First-principles data

crystal & symmetry & theory & net magnetization [μB per atom] \\
\hline
Bi2GdLi2Na & P-3m1 & r2SCAN & 0.00 \\
Ni5SbSc12 & Immm & r2SCAN & 0.08 \\
In3Nb12Sn & Pmmm & r2SCAN & 0.13 \\
Fe6LuSn6 & P6/mmm & r2SCAN & 0.00 \\
CeKO6VW & Cm & r2SCAN+U & 0.00 \\
FMn2O3 & Cmcm & r2SCAN+U & 1.17 \\
CuGdOSe & P4/nmm & r2SCAN & 0.00 \\
C12H18Co3N4O18 & P-1 & r2SCAN+U+rVV10 & 0.05 \\
Ag2CrH2F8 & C2/m & r2SCAN+U & 0.15 \\
GaGeLaMg2 & I4mm & r2SCAN & 0.07 \\
MnGa2SbO8 & Cmmm & r2SCAN+U & 0.17 \\
Cl2Fe5O18Te6 & P1 & r2SCAN+U+rVV10 & 0.45 \\
CoO10Pa4 & I4/m & r2SCAN+U & 0.07 \\
CuFe3Sb12 & R-3 & r2SCAN & 0.00 \\
MnAuZn3 & Cmcm & r2SCAN & 0.00 \\
Ag3InF8 & P1 & r2SCAN & 0.00 \\